Computed values

| Crystal | Space group | System | Functional | Remark | Magnetization M [μB/atom] | experiment |
|---|---|---|---|---|---|---|
| paramontroseite VO₂ | - | sheared by +1.8% between the [001] and [100] axes | DFT (LDA) | - | 0.33 | - |
| Mn₃Ge | No. 139 | under biaxial strain of -0.5% in the (100) plane | DFT-r2SCAN | not the ground state | 2.35 | unstrained Mn3Ge (D0_22, I4/mmm): saturation moment per atom 0.23 μB (298 K, composition Mn3.4Ge) |
| Fe7Ga | I4/mmm | +3% biaxial strain in the (110) plane, other dimensions held | DFT-HSE06 | - | 2.59 | - |
| Mn₂RhB₂ | No. 65 | - | DFT (LDA) | - | 0.96 | - |
| CrSeTe | P3m1 | - | DFT (LDA) | - | 0.78 | - |
| Sc₂MnAgC | No. 123 | - | DFT-HSE06 | - | 0.00 | - |
| Mn₃Si | No. 194 | - | DFT-HSE06 | not the ground state | 3.02 | - |
| Sc₃Rh₃Fe₂CoCd₃ | No. 44 | - | DFT-PBEsol | - | 0.33 | - |
| L12 Ni₃Al | - | under uniaxial strain of -1% in the [001] direction | DFT-HSE06 | - | 0.30 | unstrained Ni3Al (Pm-3m): saturation moment per atom 0.0563 μB (magnetization measurement) |
| VAu₄ | No. 87 | - | AM05 | not the ground state | 0.38 | saturation moment per atom 0.2 μB (0 K, approximate value, ordered alloy) |
| CoFeSb | P4/nmm | - | r²SCAN-L | - | 1.43 | - |
| TaTiMn4 | F-43m | - | WC | - | 0.21 | - |
| VNi₂Zn | No. 123 | in the VRu₂Zn lattice | vdW-DF-cx | - | 0.39 | - |
| Ba₂CrVSO₅ | No. 107 | in the Ba₂CrNbSO₅ lattice | DFT-PBEsol | - | 0.30 | - |
| Cr₈NiPd | No. 65 | - | DFT (LDA) | - | 0.00 | - |
| Zn₃CoN | No. 123 | - | DFT (LDA) | - | 0.09 | - |
| WRuCoNi | No. 47 | under biaxial strain of +1% in the (001) plane | OFR2 | - | 0.21 | - |
| Sc₃Co₂Ga | No. 123 | under uniaxial strain of -2.4% in the [001] direction | DFT (LDA) | - | 0.09 | - |
| Pr₂Co₃CuB₄ | No. 21 | - | r²SCAN+SOC | - | 0.45 | - |
| TaFePtPd | I-4m2 | +1% biaxial strain in the (001) plane | HSEsol | - | 0.54 | - |
| hexagonal MnCoGe | P63/mmc | +2.4% biaxial strain in the (10-10) plane | AM05 | - | 1.14 | unstrained MnCoGe (Ni2In type, P63/mmc): saturation moment per atom 0.9 μB |
| Fe₂Pd₄CuPt | No. 65 | under an applied pressure of 16 GPa | DFT-HSE06 | - | 1.03 | - |
| Gd₃GaO | No. 221 | - | DFT-PBEsol | not the ground state | 4.22 | - |
| Gd₂B | No. 166 | - | PBEsol+U | - | 5.31 | - |